First-principles data

r2SCAN run on PbO₂ in I4₁/amd finished: rate of change of the band gap with pressure = 23.7 meV/GPa, computed band gap volume deformation potential = -2.66 eV, computed direct band gap deformation potential ∂Eg,dir/∂ln V = -4.71 eV, bulk modulus −V(∂P/∂V) = 112 GPa; vs experiment: PbO2 (rutile type, P42/mnm): bulk modulus = 175 GPa
r2SCAN run on Cd(BH₄)₂ in P4₂nm finished: rate of change of the band gap with pressure = 122 meV/GPa, computed band gap volume deformation potential = -3.17 eV, computed direct band gap deformation potential ∂Eg,dir/∂ln V = -3.17 eV, bulk modulus −V(∂P/∂V) = 25.9 GPa
r²SCAN+rVV10 run on C₆H₁₂ClCuNO₅ in Cc finished: rate of change of the band gap with pressure = 10.4 meV/GPa, computed band gap volume deformation potential = -0.26 eV, computed direct band gap deformation potential ∂Eg,dir/∂ln V = 1.19 eV, bulk modulus −V(∂P/∂V) = 25.1 GPa
r2SCAN run on K₂Pt(NO₂)₄Cl₂ in P2₁/c finished: rate of change of the band gap with pressure = -59.3 meV/GPa, computed band gap volume deformation potential = 0.88 eV, computed direct band gap deformation potential ∂Eg,dir/∂ln V = 0.88 eV, bulk modulus −V(∂P/∂V) = 14.8 GPa
r²SCAN+rVV10 run on SrCaZnSbAs in Cmc2₁ finished: rate of change of the band gap with pressure = -37.4 meV/GPa, computed band gap volume deformation potential = 1.77 eV, bulk modulus −V(∂P/∂V) = 47.4 GPa
r2SCAN run on CsMoO₂(PO₄) in Fddd finished: rate of change of the band gap with pressure = 43.8 meV/GPa, computed band gap volume deformation potential = -2.16 eV, bulk modulus −V(∂P/∂V) = 49.5 GPa
r2SCAN run on Ce(SeO₃)₂ in P2₁/c finished: rate of change of the band gap with pressure = 29.2 meV/GPa, computed band gap volume deformation potential = -1.15 eV, computed direct band gap deformation potential ∂Eg,dir/∂ln V = -1.16 eV, bulk modulus −V(∂P/∂V) = 39.3 GPa
r²SCAN+U run on purpurite (MnPO₄) finished: rate of change of the band gap with pressure = -19.4 meV/GPa, computed band gap volume deformation potential = 0.94 eV, computed direct band gap deformation potential ∂Eg,dir/∂ln V = 0.91 eV, logarithmic derivative of the magnetic moment with respect to volume = 0.18, bulk modulus −V(∂P/∂V) = 48.5 GPa
r²SCAN+rVV10 run on Na3BiO(OH)4·2H2O in P-1 finished: rate of change of the band gap with pressure = 59.8 meV/GPa, computed band gap volume deformation potential = -1.95 eV, computed direct band gap deformation potential ∂Eg,dir/∂ln V = -2.03 eV, bulk modulus −V(∂P/∂V) = 32.6 GPa
r2SCAN run on K₄Na₂TeO₆ in P2₁/c finished: rate of change of the band gap with pressure = 109 meV/GPa, computed band gap volume deformation potential = -5.82 eV, computed direct band gap deformation potential ∂Eg,dir/∂ln V = -5.82 eV, bulk modulus −V(∂P/∂V) = 53.6 GPa
r²SCAN+rVV10 run on SiH in P-3m1 finished: rate of change of the band gap with pressure = -99.3 meV/GPa, computed band gap volume deformation potential = 1.19 eV, computed direct band gap deformation potential ∂Eg,dir/∂ln V = 2.01 eV, bulk modulus −V(∂P/∂V) = 11.9 GPa
r²SCAN+rVV10 run on MgCd₄S₅ in R3m finished: rate of change of the band gap with pressure = 36.2 meV/GPa, computed band gap volume deformation potential = -2.26 eV, computed direct band gap deformation potential ∂Eg,dir/∂ln V = -2.26 eV, bulk modulus −V(∂P/∂V) = 62.5 GPa
r2SCAN run on Ba2Sb2O7 in Imma finished: rate of change of the band gap with pressure = 47.7 meV/GPa, computed band gap volume deformation potential = -6.65 eV, computed direct band gap deformation potential ∂Eg,dir/∂ln V = -7.62 eV, bulk modulus −V(∂P/∂V) = 139 GPa
r²SCAN+U run on Ce₂Ti₂SiO₉ in C2/m finished: rate of change of the band gap with pressure = -31.4 meV/GPa, computed band gap volume deformation potential = 4.66 eV, computed direct band gap deformation potential ∂Eg,dir/∂ln V = 4.61 eV, logarithmic derivative of the magnetic moment with respect to volume = 0.09, bulk modulus −V(∂P/∂V) = 148 GPa
r²SCAN+rVV10 run on AuSO₄ in Pbca finished: rate of change of the band gap with pressure = 29.1 meV/GPa, computed band gap volume deformation potential = -0.71 eV, computed direct band gap deformation potential ∂Eg,dir/∂ln V = -0.21 eV, bulk modulus −V(∂P/∂V) = 24.3 GPa
r2SCAN run on NdCuW₂O₈ in P-1 (remark: 4f levels left out) finished: rate of change of the band gap with pressure = -46.9 meV/GPa, computed band gap volume deformation potential = 3.74 eV, bulk modulus −V(∂P/∂V) = 79.8 GPa
r²SCAN+rVV10 run on Zn(BF₄)₂ in C2/m finished: rate of change of the band gap with pressure = 49.5 meV/GPa, computed band gap volume deformation potential = -0.77 eV, computed direct band gap deformation potential ∂Eg,dir/∂ln V = -0.77 eV, bulk modulus −V(∂P/∂V) = 15.6 GPa
r2SCAN run on Ag₂PdF₇ in C2/c finished: rate of change of the band gap with pressure = -8.8 meV/GPa, computed band gap volume deformation potential = 0.09 eV, computed direct band gap deformation potential ∂Eg,dir/∂ln V = -0.29 eV, logarithmic derivative of the magnetic moment with respect to volume = -0.07, bulk modulus −V(∂P/∂V) = 10.0 GPa
r²SCAN+rVV10 run on C₁₈H₁₀FeN₆Pd in Pnnm finished: rate of change of the band gap with pressure = 38.4 meV/GPa, computed band gap volume deformation potential = -0.96 eV, computed direct band gap deformation potential ∂Eg,dir/∂ln V = -0.95 eV, bulk modulus −V(∂P/∂V) = 24.9 GPa
r2SCAN run on Rb4P2S6·6H2O in P21/c finished: rate of change of the band gap with pressure = 137 meV/GPa, computed band gap volume deformation potential = -2.33 eV, computed direct band gap deformation potential ∂Eg,dir/∂ln V = -2.40 eV, bulk modulus −V(∂P/∂V) = 17.0 GPa
r²SCAN+U run on FeAl2(PO4)3 in P1 finished: rate of change of the band gap with pressure = 18.0 meV/GPa, computed band gap volume deformation potential = -0.20 eV, logarithmic derivative of the magnetic moment with respect to volume = 0.01, bulk modulus −V(∂P/∂V) = 11.1 GPa
r²SCAN+rVV10 run on SO₂F₂ in P4₁2₁2 finished: rate of change of the band gap with pressure = 36.9 meV/GPa, computed band gap volume deformation potential = -0.39 eV, computed direct band gap deformation potential ∂Eg,dir/∂ln V = -0.51 eV, bulk modulus −V(∂P/∂V) = 10.5 GPa
r²SCAN+rVV10 run on Ba₂(C₂O₄)₂·7H₂O in C2/c finished: rate of change of the band gap with pressure = 3.2 meV/GPa, computed band gap volume deformation potential = -0.12 eV, computed direct band gap deformation potential ∂Eg,dir/∂ln V = -0.33 eV, bulk modulus −V(∂P/∂V) = 37.9 GPa
r2SCAN run on BaSr₂Sn₃O₉ in C2 finished: rate of change of the band gap with pressure = 70.9 meV/GPa, computed band gap volume deformation potential = -11.4 eV, computed direct band gap deformation potential ∂Eg,dir/∂ln V = -11.7 eV, bulk modulus −V(∂P/∂V) = 160 GPa